Calculated properties

HISS predicts that an arsenic-for-silicon substitution (site 2 of 2) in tetragonal YSi3 (I4/mmm, #139) (1/24 substitution) has a density of states within about 0.4 eV of the Fermi level of 0.291 states/eV per atom. r2SCAN+rVV10 gives a neutral aluminum-site vacancy (site 3 of 3) in tetragonal NbRu5NiAl5 (I-4m2, #119) (24-atom supercell) a density of states within about 0.4 eV of the Fermi level of 0.581 states/eV per atom. DFT-HSE06 gives the (001) surface of Ni2AuCu8 (C2/m) (5.5 Å film) a density of states within about 0.2 eV of the Fermi level of 0.294 states/eV per atom. HISS predicts that Se substituting for S (next to 3 Re) in Re3SnS4Te4 (R3m) (1 in 16) has a density of states within about 0.4 eV of the Fermi level of 0.315 states/eV per atom. DFT-r2SCAN gives a freestanding sheet of tetragonal Bi2O2BrI (P4mm, #99) (2-layer) a hole mass (harmonic mean over directions) of 0.492 m_e. DFT-r2SCAN gives rhombohedral SrNiAl2(11-20) (R3m, #160) (slab thickness = 6.3 Å) a mean distance to the nearest neighbour of 2.562 Å, a distance between the film's outermost nuclei of 5.100 Å and a shortest distance between two atoms of 2.366 Å. DFT-PBEsol gives monoclinic BaCa3Sn2Sb4 (C2, #5) a mean distance from Ba to its 8 nearest neighbours of 3.468 Å and a mean distance from Ca to its 8 nearest neighbours of 3.358 Å. PBEsol+DMFT gives orthorhombic Sc3FeC4(010) (Immm, #71) (slab thickness = 8.6 Å) a largest lasting moment of a d shell in the paramagnet of 1.179 μB, a largest instantaneous moment of a d shell of 2.092 μB and a mass enhancement of the quasiparticles of 1.603. DFT-r2SCAN gives a neutral germanium antisite on the carbon site in tetragonal SnGe7C2 (I-4m2, #119) (50-atom supercell) a density of states within about 0.4 eV of the Fermi level of 0.186 states/eV per atom. DFT (LDA) predicts that V4Pt5Pd (P4/mmm) has a formation energy of -0.5 eV per atom. SevenNet-l3i5 (machine-learned potential) gives V substituting for Mo in TaNbMoCr (F-43m) (1 in 8) a substitution energy of 0.2 eV. DFT-PBEsol gives β-NaFeO2-type ZnGeN2(010) (slab thickness = 9.6 Å) an electron affinity of 4.5 eV. DFT-HSE06 gives a neutral phosphorus-site vacancy (6-fold site) in hexagonal HfV6P4 (P-6m2, #187) (33-site supercell, all Δμ = 0 relative to the elemental phases) (remark: doubtful: it includes the strain energy of another functional's geometry) a formation energy of 4.0 eV. DFT-PBEsol gives Ca3AuIn3Ge2 (P-62m) an elastic constant C33 of 116.5 GPa, an elastic constant C44 of 45.72 GPa, a Poisson's ratio (Hill average) of 0.222, a longitudinal speed of sound in a polycrystal of 4.194 km/s, a transverse speed of sound in a polycrystal of 2.506 km/s and an elastic Debye temperature of 290.6 K. DFT-HSE06 gives Si substituting for Fe in L12 Fe3Pt (Pm-3m) (1 in 24) (remark: doubtful: the cell isn't fully relaxed) a density of states within about 0.4 eV of the Fermi level of 0.387 states/eV per atom, a spin polarisation near the Fermi level of -44.73 %, a net spin moment of the cell of 74.28 μB and a largest spin moment on one atom of 3.418 μB. WC predicts that a nickel-for-cobalt substitution in hexagonal SrCo2Al9 (P6/mmm, #191) (1/4 substitution) has a density of states within about 0.4 eV of the Fermi level of 0.236 states/eV per atom.